1. gas-phase dissociative electron attachment e⁻ + TiF4(OMe2) → TiF3(OMe2)⁻ (as loosely held pieces) + F: B2GP-PLYP-D3(BJ)//ωB97X-D3(BJ) (remark: not checked against measurements; a ground state's spin is unsure) Eth (thermochemical, 0 K) 5.26 eV
2. gas-phase dissociative ionization e⁻ + Hf(EtCp) → Hf⁺ + EtCp + 2 e⁻: B2GP-PLYP-D3(BJ)//ωB97X-D3(BJ) (remark: not checked against measurements; spin-contaminated; an atom's spin-orbit lowering may be too small) Eth (thermochemical, 0 K) 10.78 eV
3. gas-phase electron-impact dissociative ionization e + SiHClI2 → SiHI2⁺ + Cl + 2e: B2GP-PLYP-D3(BJ)//ωB97X-D3(BJ) (remark: not checked against measurements) Eth (thermochemical, 0 K) 11.71 eV
4. the gas-phase ion-pair formation e⁻ + CoHF2 → CoF2⁺ + H⁻ + e⁻: PBE0-D3(BJ)//ωB97X-D3(BJ) (remark: not checked against measurements) Eth (thermochemical, 0 K) 11.61 eV